compound  space group  theory  remark  net spin moment [μB/atom]
MnIrAl  I4/mmm  DFT (r2SCAN)  -  0.0
orthorhombic VFeAl  Imma  DFT (r2SCAN)  -  0.0
cubic Cu₃TeS  Im3̄  DFT (r2SCAN)  the magnetic order is undecided  0.0
cubic Li₂S  -  DFT (r2SCAN)  -  0.0
Ca2NiWO6  P21/c  r²SCAN+U  -  0.0
monoclinic WFeSi₂  P2₁  DFT (r2SCAN)  -  0.0
hexagonal BaAgAs  P6̄m2  HSEsol  -  0.0
trigonal Ti₃NbP₅  P3̄m1  r²SCAN+rVV10  -  0.0
hexagonal ordered W₀.₅Mo₁.₅N₃  P6̄2m  DFT (r2SCAN)  -  0.0
orthorhombic TaVGe₂  Cmmm  DFT (r2SCAN)  the magnetic order is undecided  0.0
tetragonal ZnAl₂SiN₄  I4̄  DFT (r2SCAN)  -  0.0
cubic Sr₄Nd₄N₂H₇F₇  F4̄3m  DFT (r2SCAN)  4f moments left out  0.0
tetragonal Li₄Pt₉H₂₇  P4/mmm  DFT (r2SCAN)  -  0.0
monoclinic Ca₂MgS₃  C2/m  DFT (r2SCAN)  -  0.0
monoclinic Zn₃HfPN₅  P2₁  r²SCAN+rVV10  -  0.0
trigonal Bi₂Fe₂O₅  P3  r²SCAN+U+rVV10  -  0.0
tetragonal LiMnAs  P4/nmm  DFT (r2SCAN)  -  0.0
tetragonal HgMnS₂  I4̄2d  DFT (r2SCAN)  -  0.0
Ga2SnO3  P2/m  r²SCAN+rVV10  -  0.0
trigonal Pt₂CrTiO₆  P31m  r²SCAN+U  the magnetic order is undecided  0.0
triclinic Sr₃Au₂O₄  P1̄  DFT (r2SCAN)  -  0.0
orthorhombic Zr₃TaTc₄C₄  Pma2  DFT (r2SCAN)  -  0.0
La2ScN3  C2/m  DFT (r2SCAN)  -  0.0
tetragonal Sn₄As₂Se  I4/mmm  r²SCAN+rVV10  -  0.0